Simulation summary

Calculations on neutral antisite Co on the Ni sublattice (Co_{Ni}) (site 1 of 4) in IrCoNi4Al6 [I4mm, no. 107] (supercell of 24 atoms) with r²SCAN+rVV10 yield a DOS within ~0.4 eV of E_F of 0.393 states/eV per atom, a spin polarization ratio near the Fermi energy of -4.10 %, a total spin moment m_s of the cell of 3.238 μ_B and a max. atomic spin moment m_s of 0.936 μ_B. Calculations on Ag substituting for Zn (site 2 of 3) in Ba2Au3Zn4Sn [C222] (1 in 12) with DFT-PBEsol yield a DOS within ~0.4 eV of E_F of 0.479 states/eV per atom. With DFT-r2SCAN, we obtain for the (11-20) Ti3Pt2NiGe3 surface [P3m1, no. 156] (film 6.2 angstroms in thickness) a surface formation energy of 2.2 J m⁻². With DFT-r2SCAN, we obtain for neutral antisite Mg on the Ag sublattice (Mg_{Ag}) (next to 6 Ag, 2 Al and 6 Mg) in Mg5Ag6Al [C2/m, no. 12] (supercell of 24 atoms) a greatest distance moved by any host atom of 0.121 angstrom. Calculations on the (001) ScGa2AlO6 surface [C2/c, no. 15] (film 10.3 angstroms in thickness) with HISS yield a calculated band gap of 5.2 eV. With DFT (LDA), we obtain for the (100) Nb3AsP2 surface [Fdd2, no. 43] (film 7.1 angstroms in thickness) (remark: doubtful: it includes the strain energy of another functional's geometry) a surface formation energy of 2.5 J m⁻². Calculations on ordered Hf0.5Zr0.5W2 [F-43m, no. 216] with DFT (LDA) yield a DOS within ~0.4 eV of E_F of 0.468 states/eV per atom. Calculations on a Mg-on-Ru substitution (Mg_{Ru}) in RuAl6 [Cmcm, no. 63] (1 of 4 replaced) with DFT-HSE06 yield a DOS within ~0.4 eV of E_F of 0.316 states/eV per atom. Calculations on the (11-20) surface of LaYPS [R3m] (8.1 Å film) with DFT-HSE06 yield a work function φ of 2.7 eV. Calculations on the (010) surface of SrHN [Cmcm] (12.6 Å film) with DFT-HSE06 yield an electron affinity of 1.2 eV. With rev-vdW-DF2, we obtain for Sr2Ag4GaSn3 [C222, no. 21] a DOS within ~0.4 eV of E_F of 0.460 states/eV per atom. Calculations on the (100) NbPd8 surface [I4/mmm, no. 139] (film 4.1 angstroms in thickness) with DFT-r2SCAN yield a work function φ of 4.6 eV.